Calculations on Cu4Br3Cl (P-43m) with PET-OMAD-S+D3(BJ) (machine-learned potential) yield a volume of 20.2 Å³ per atom.
Calculations on a (110)-oriented surface of Sn4Pd (Ccce) (8.6-Å-thick slab) with GGA-PBEsol yield a work function of 4.28 eV.
With HSE, we obtain for a (001)-oriented surface of GeSiN2O (P21) (14.4-Å-thick slab) an ionization energy of 7.42 eV.
With optB88-vdW, we obtain for stannite Cu2ZnGeS4 (I-42m) a calculated widest gap near the Fermi level of 0.469 eV and a calculated gap between filled and empty levels of 0.469 eV. Experiment gives it a band gap of 2.25 eV (stannite, 300 K, direct).
With GGA-PBEsol, we obtain for Ga substituting for Si (next to 4 Ni) in CoNi3Si8 (Pmmm) (1 in 16) a density of states within about 0.4 eV of the Fermi level of 0.179 states/eV per atom.
Calculations on Zn2RuFe3Ge2 (I4mm) with GGA-PBE yield a density of 8.820 g/cm³, a mean distance to the nearest neighbour of 2.497 Å, a lattice constant a of 4.192 Å, a lattice constant c of 11.67 Å, a mean distance from Ru to its 14 nearest neighbours of 2.747 Å and a mean distance from Fe to its 14 nearest neighbours of 2.717 Å.
Calculations on the (001) surface of rock-salt HfC (Fm-3m) (9.3 Å film) with RPBE yield a density of states within about 0.2 eV of the Fermi level of 0.135 states/eV per atom.
With PBE+D3(BJ), we obtain for a 2D sheet of 1T'-molybdenum(IV) telluride (2 ML) a density of states within about 0.2 eV of the Fermi level of 0.309 states/eV per atom.
Calculations on Ag substituting for Zn (site 2 of 3) in 6H-ZnS (P63mc) (1 in 18) with GGA-PBEsol (remark: doubtful) yield a net spin moment of the cell of 0.084 μB and a largest spin moment on one atom of 0.014 μB.
Calculations on a (001)-oriented surface of B33 NiZr (8.0-Å-thick slab) with r²SCAN yield a work function of 3.93 eV.
With PBE+D3(BJ), we obtain for a sheet of WMoTe4 (Cm) (3 layers) (remark: doubtful) an electron affinity of 3.87 eV.
With r²SCAN, we obtain for a neutral Tl vacancy in Tl2As2SnS6 (P-3) (33-atom cell) a net spin moment of the cell of 1 μB and a largest spin moment on one atom of 0.060 μB.
Calculations on In2GaSb3 (P3m1) with r²SCAN yield a lattice constant a of 4.544 Å and a lattice constant c of 11.15 Å.
Calculations on the (0001) surface of rhombohedral Sb (R-3m) (18.4 Å film) with r²SCAN yield a surface energy of 0.16 J/m².
Calculations on a (100)-oriented surface of AlY2Si2 (Immm) (8.1-Å-thick slab) with PW91 yield a calculated band gap of 0.00 eV.
With GGA-PBEsol, we obtain for a (010)-oriented surface of NiCoMn2P2 (P21/m) (3.4-Å-thick slab) a density of states within about 0.2 eV of the Fermi level of 0.715 states/eV per atom, a spin polarisation near the Fermi level of -21.33 % and a largest spin moment on one atom of 2.896 μB.